Simulation summary

crystal, method, remark, conduction band offset (film relative to the substrate) [eV]
chalcopyrite AgAlTe2(110) with a monoclinic Bi2Se3O10(11-1) overlayer, r²SCAN+rVV10 with HSE06 band edges, this method missed its lab check, -1.01
P-4m2 InGaP2(001) [zincblende (100)] on I-42d MgGeP2(001), r²SCAN+rVV10 with HSE06 band edges, this method missed its lab check, -0.01
F-43m ZnSe(100) on I4mm Pb2ZrTiO6(110) [perovskite (100)], r²SCAN+rVV10 with HSE06 band edges, this method missed its lab check, -0.10
cubic PbSe(100) with a cubic CsF(100) overlayer, r²SCAN+rVV10 with HSE06 band edges, this method missed its lab check, 3.15
R-3 CaPtF6(11-20) on P4/nmm PbBrF(001), r²SCAN+rVV10 with HSE06 band edges, -, -0.13
orthorhombic PbBi2S4(100) with an orthorhombic Ag2BaSnSe4(010) overlayer, r²SCAN+rVV10 with HSE06 band edges, this method missed its lab check, 0.51
monoclinic ZnAs2(100) with a monoclinic Bi2Se3O10(100) overlayer, r²SCAN+rVV10 with HSE06 band edges, this method missed its lab check, -0.87
orthorhombic Sc2Se3(001) with a monoclinic Bi2In4S9(001) overlayer, r²SCAN+rVV10 with HSE06 band edges, this method missed its lab check, 0.20
Pna21 BiInO3(010) on P21/c As2Se3(010), r²SCAN+rVV10 with HSE06 band edges, -, 0.27
tetragonal PbClF(001) with an orthorhombic Ag2SO4(001) overlayer, r²SCAN+rVV10 with HSE06 band edges, this method missed its lab check, 0.13
cubic PbS(110) with a tetragonal MnF2(100) overlayer, r²SCAN+rVV10 with HSE06 band edges, this method missed its lab check, 3.05
F-43m InSb(110) on P42/mnm TiO2(110), r²SCAN+rVV10 with HSE06 band edges, this method missed its lab check, -0.31
F-43m BN(110) on Fm-3m PbSe(110), r²SCAN+rVV10 with HSE06 band edges, this method missed its lab check, 3.22
tetragonal BiOF(001) with a hexagonal MoS2(0001) overlayer, r²SCAN+rVV10 with HSE06 band edges, this method missed its lab check, -0.83
trigonal SiO2(01-11) with a cubic PbS(110) overlayer, r²SCAN+rVV10 with HSE06 band edges, this method missed its lab check, -3.56
Fm-3m PbS(100) on P212121 Rb2S5(001), r²SCAN+rVV10 with HSE06 band edges, this method missed its lab check, -1.32